{"compound": "4H-silicon carbide", "system": "beryllium-chlorine pair (BeSi–ClC), 4H polytype, charge -1, on the Si site with 4 C at 1.88 to 1.89 Å and the C site with 4 Si at 1.88 to 1.90 Å, atom: Si with 3 C at 1.85 Å and 3 Si at 2.47 to 2.49 Å, 2.6 Å from the defect", "method": "HSE06 ΔSCF on r2SCAN geometries", "remark": "such values missed their lab check; the frozen core may make Si's shifts 10 to 20% too large", "core-level Si 2p binding-energy shift (relative to the same site in the perfect crystal) [eV]": -1.53, "core-level Si 2p binding-energy shift (relative to the mean over Si's sites in the perfect crystal) [eV]": -1.55}
{"compound": "silicon-I", "system": "aluminum-iron pair (Al_Si–Fe_i), total magnetic moment 4 μB for q = +1 and 3 μB for q = 0", "method": "HSE06 + one-dimensional multiphonon theory", "remark": "from an extrapolated curve; such values missed their lab check badly, and real capture can be far faster", "direct multiphonon capture cross-section at 300 K (hole capture at charge 0) [cm²]": 1.3e-15, "direct multiphonon capture cross-section at 150 K (hole capture at charge 0) [cm²]": 1.3e-15, "direct multiphonon capture cross-section at 450 K (hole capture at charge 0) [cm²]": 1.2e-15, "direct multiphonon capture coefficient at 300 K (hole capture at charge 0) [cm³/s]": 2e-08, "activation energy of the capture cross-section near 300 K (hole capture at charge 0) [eV]": 0.00}
{"compound": "gas-phase reaction Hf(MeCp)2(CH3)2 + cyclo[OSiH2OSiH2] → Hf(OSiH2OSiH2(cyclo[C(CH3)CHCHCHCH]))(MeCp)(CH3)2", "system": "second reactant: a molecular model of a siloxane ring of two Si; surface modeled: silica", "method": "PW6B95-D3(BJ)//ωB97X-D3(BJ)", "remark": "not checked against measurements; part of the path wasn't followed, so the barrier may be higher", "activation enthalpy at 298 K (from separated reactants, singlet path) [kJ/mol]": 79.8}
{"compound": "w-aluminum nitride", "system": "arsenic-for-nitrogen substitution (AsN), total magnetic moment 1 μB for q = +1 and 0 μB for q = 0", "method": "DD-r2SCAN", "remark": "from an extrapolated curve; such barriers missed their lab check, and real ones can be far lower", "classical capture barrier from the configuration-coordinate curves (hole capture at charge 0) [eV]": 0.37}
{"compound": "clean Cu(100)", "system": "ordered monolayer of the thiol C11H25NS (R-SH → RS* + ½ H2, R = 11-aminoundecyl), molecular coverage 5.26 nm⁻², 2 per periodic cell", "method": "r2SCAN+rVV10 on rev-vdW-DF2 geometries", "remark": "this kind of calculation missed its lab check; without the metal adatoms that real thiolates bind; such changes were mostly too negative", "change in work function on coating [eV]": -2.51}
{"compound": "N2H4* → NH2NH* + H* on Ru(10-15) precovered with 1.2 dmpd nm⁻²", "system": "1.69 nm² cell, dmpd: 2,4-dimethylpentadienyl", "method": "r2SCAN+rVV10//rev-vdW-DF2", "remark": "the same calculation in rev-vdW-DF2 missed its lab check on clean surfaces' barriers; the clean surface's cell may differ in width", "energy of the transition state less that on the clean surface, both relative to the gas [eV]": 0.35}
{"compound": "monoclinic zirconium dioxide", "system": "interstitial carbon atom (C_i), total magnetization (μB): 1 for q = +3, 0 for q = +2, metastable minimum for q = +3", "method": "HISS + one-dimensional multiphonon theory with HSE06 coupling", "remark": "one charge is never the lowest (negative U); the host also self-traps holes; the repulsion is overstated; such values missed their lab check badly, and real capture can be far faster", "direct multiphonon capture cross-section at 300 K (hole capture at charge +2) [cm²]": 6.1e-19}
{"compound": "alpha-Ga2O3", "space_group": "R-3c", "system": "P on O's site, charge +5, P relaxed off the site, like an interstitial beside a vacancy, no free-carrier scattering, 1e20 defects/cm³, averaged over directions", "method": "r2SCAN + T-matrix and Boltzmann transport", "remark": "this method missed its lab check on dopants that give free carriers; the defect's scattering is probably a little low", "lattice thermal conductivity at 300 K (with only the defect's force-constant change) [W/(m K)]": 10.2}
{"compound": "elementary step Zn(C2H5)Cl* + * → Zn(C2H5)* + Cl* on Co(0001)", "method": "harmonic transition-state theory on rev-vdW-DF2", "remark": "this method missed its lab check on barriers; no saddle, as the path falls straight to the products; a reactant or product has no intact minimum", "log10 of the backward rate constant in s⁻¹ (300 °C, per site at unit coverages)": 3.7}
{"compound": "C on O's site near the interface of amorphous Al2O3 on amorphous InGaZnO4", "system": "3.5 Å into the amorphous InGaZnO4 from interface 2", "method": "DFT-HSE06", "remark": "one site in one model; one charge is only metastable; the glass itself may hold the carrier; a nearby site is lower; a lower state of another sort isn't counted; includes a wider rearrangement of the stack; an unsure charge correction; this method missed its lab check", "transition level above valence band of amorphous InGaZnO4 (+6/+4) [eV]": 2.64}
{"compound": "breaking of the Si-O bond of Si(OH)F2-OH by HF and HCl together in aqueous medium", "system": "1 M pre-complexed etchant, +3 explicit H2O, associative route", "method": "ωB97M-V/SMD//B3LYP-D4", "remark": "this method missed its lab check; the change with temperature is unreliable", "Gibbs energy barrier at 80 °C (largest rise from the reactants or any minimum reached first) [kJ/mol]": 49.6, "log10 of the Eyring rate per bond in s⁻¹ (80 °C, 1 mol/L of preassociated etchant)": 5.5}
{"compound": "Mo_Si substitutional defect at the coincidence-site-lattice interface of Si-terminated CoSi2(111) and Ru(0001)", "system": "solute replacing Si at its most open site, area per solute 0.86 nm², 7:13 surface unit-cell matching, misorientation 5.2°, Ru ε = 2% / 2%", "method": "DFT-r2SCAN", "remark": "not checked against measurements; an idealized interface, with no sites tried inside the Ru", "segregation energy from a substitutional site in bulk CoSi2 (negative if bound) [eV]": 0.02}
{"compound": "hexagonal lanthana", "system": "aluminum-zirconium pair (AlLa–ZrLa), charge -1, C1 symmetry, local vibrational mode: the highest of 4 found about its light atoms, mainly a stretch of O-Al", "method": "DFT-r2SCAN", "remark": "its lab check passed, but had no case like this", "harmonic wavenumber [cm-1]": 730, "harmonic wavenumber (¹⁸O in place of ¹⁶O at an O 1.77 Å from the defect's Al) [cm-1]": 709}
{"compound": "HBr on H-covered GaN(0001) where H occupies 3/4 of the top-layer Ga atoms", "system": "molecular adsorption, coverage 0.95 nm⁻²", "method": "r2SCAN+rVV10", "remark": "the slab has an unscreened polarization field; at best metastable, as a reacted form is lower in r2SCAN+rVV10", "net Bader charge on the adsorbate [e]": -0.03, "vacuum level shift on adsorption [eV]": 0.39}
{"compound": "interstitial H near the interface of orthorhombic HfO2(100) on amorphous Al2O3", "system": "3.5 Å into the amorphous Al2O3 from interface 1, bonded to 1 O at charge +1, bonded to 2 Al at charge -1", "method": "DFT-HSE06", "remark": "one site in one model; its depth differs with its charge; this method missed its lab check", "transition level above valence band of orthorhombic HfO2 (+1/-1) [eV]": 4.11, "transition level below conduction band of orthorhombic HfO2 (+1/-1) [eV]": 1.92, "transition level above valence band of amorphous Al2O3 (+1/-1) [eV]": 3.68, "transition level below conduction band of amorphous Al2O3 (+1/-1) [eV]": 1.76}
{"compound": "CdF2(111)", "system": "reaction Cd(NMe2)2* → Cd vacancy + Cd(NMe2)2(g) at a top Cd atom (originally bonded to 7 F), 1.50 nm² cell", "method": "RPBE//r2SCAN+rVV10", "remark": "not checked against measurements; a state may be metastable", "desorption energy of the etch product [eV]": 0.80}